compound  symmetry  case  functional  remark  result
Sc4Zr4In intermetallic  I4/mmm, #139  -  r2SCAN meta-GGA  the magnetic order is undecided  net magnetization 0.00 Bohr magnetons per atom
SiAsH  P3m1, #156  (01-13)-oriented surface  r2SCAN meta-GGA  may be polar  γ_surf 0.60 J/m2
Cs2PbC14Bi6  P-6, #174  -  r2SCAN+rVV10  -  net magnetization 0.00 Bohr magnetons per atom
NbSbO5  P-1, #2  -  r2SCAN meta-GGA  -  net magnetization 0.00 Bohr magnetons per atom
Zr2TeI2  R-3m  -  optB86b-vdW  -  calculated smallest direct gap 0.25 eV
Y5ZrGe3Se3  Cm, #8  -  r2SCAN meta-GGA  -  shear modulus μ 51 GPa; Young's modulus (Y) 126 GPa
magnesium silicon nitride  Pmc2_1, #26  -  derived from a search for surface states (r2SCAN)  -  surface band gap as a percentage of the bulk gap at the semi-local level 68 %
Zr8C5O4  Immm, #71  (310)-oriented surface  r2SCAN meta-GGA  -  γ_surf 1.48 J/m2
YAgO2 (yttrium silver oxide)  R-3m, #166  (10-17)-oriented surface  r2SCAN meta-GGA  perhaps lowered by a distortion  γ_surf 0.97 J/m2
Y3NiAl3Si2 (yttrium nickel aluminum silicide)  P-62m, #189  -  r2SCAN meta-GGA  -  ρ_calc 4.54 g/cm³; energy above the convex hull of competing phases -14 meV/atom; atomization energy per atom 4.89 eV per atom; electronic DOS g(EF) 0.40 per eV per atom
Cr2Hf2VReO16  P-1, #2  -  r2SCAN+rVV10  -  formation enthalpy -2.40 eV per atom
Mg2GeSeBr2Cl2  P3m1  -  HSE06 hybrid DFT  -  calculated smallest direct gap 3.00 eV; calculated band gap with SOC 2.75 eV
Zr4N (zirconium nitride)  Cmce, #64  -  r2SCAN meta-GGA  -  formation enthalpy -0.83 eV per atom
Co3Ir intermetallic  P6_3/mmc, #194  (30-31)-oriented surface  r2SCAN meta-GGA  -  γ_surf 2.45 J/m2
Nb10ZnAl4 intermetallic  I4/m, #87  (310)-oriented surface  r2SCAN meta-GGA  -  γ_surf 2.08 J/m2
AlSiP  R3m, #160  -  DD-RSH-CAM  -  calculated difference between the lowest direct and fundamental band gaps (E_dir − Eg) in DD-RSH-CAM 0.81 eV
Cs3Hf12N16 (cesium hafnium nitride)  P-6, #174  -  r2SCAN+rVV10  the magnetic order is undecided  maximum local magnetic moment 0.21 Bohr magnetons; volume magnetization μ0M 0.08 T; abs((N_↑ − N_↓)/(N_↑ + N_↓)) at EF 100 %
Na2La2Ti2GeO10  I4/mmm, #139  face: (0 0 1)  a learned potential, on slabs that it relaxed and DFT didn't  -  ⟨γ⟩_Wulff (MLIP-relaxed slabs, not DFT-relaxed) 0.87 J/m2; relative area of the predominant {hkl} family on the equilibrium crystal shape (ECS), from MLIP-optimized slabs without DFT reoptimization 56 %; equilibrium crystal shape (ECS) flatness (slabs relaxed by ML potential, not DFT) 2.28; equilibrium morphology elongation (slabs optimised with an ML potential, not with DFT) 1; sphericity Ψ of the Wulff construction from slabs optimized with a machine-learned interatomic potential and not with DFT 0.78; A({001})/A_total in the Wulff construction (slabs relaxed by MLIP only, not DFT) 56 %
Nb12N13 (niobium nitride)  I-4m2, #119  -  r2SCAN meta-GGA  -  compression modulus 329 GPa
LiY(CN2)2  Pbcn, #60  -  r2SCAN+rVV10  -  shear modulus μ 14 GPa; Young's modulus (Y) 37 GPa
TiSi2P4  R3m, #160  -  r2SCAN meta-GGA  -  net magnetization 0.00 Bohr magnetons per atom
Ca20PbHgSn6As6Se18  P-3m1, #164  -  r2SCAN+rVV10  -  formation enthalpy -1.74 eV per atom
Na3Y4CuSe2S6  Cm, #8  -  r2SCAN meta-GGA  -  average volume per atom 23.1 Å3/atom
NbV27S48 (niobium vanadium sulfide)  C2/m, #12  -  r2SCAN meta-GGA  -  net magnetization 0.58 Bohr magnetons per atom
V2CSe2  P-3m1, #164  -  r2SCAN meta-GGA  -  formation enthalpy -0.74 eV per atom
GeO(OH)2  P2_1, #4  -  r2SCAN+rVV10  -  average volume per atom 7.6 Å3/atom
HfSeS  P-3m1, #164  -  r2SCAN meta-GGA  -  compression modulus 26 GPa
Ba5Ge3 (barium germanide)  I4/mcm, #140  (102)-oriented surface  r2SCAN meta-GGA  -  work function 2.36 eV
BaSrAsF  P2_1/c, #14  (102)-oriented surface  HSE06, as a correction to r2SCAN+rVV10  about 0.5 eV less on a face of like energy  IP (HSE06) 3.26 eV; electron affinity χ of the lowest-energy surface calculated with HSE06 0.89 eV
CsNi2GeO3(AsO4)  R-3, #148  -  r2SCAN+U+rVV10  -  average volume per atom 13.3 Å3/atom
BaPt5Si (barium platinum silicide)  P4/mmm, #123  -  r2SCAN meta-GGA  -  formation enthalpy -0.40 eV per atom
Co5Si (cobalt silicide)  P6_3/mmc, #194  (10-10)-oriented surface  r2SCAN meta-GGA  -  γ_surf 1.95 J/m2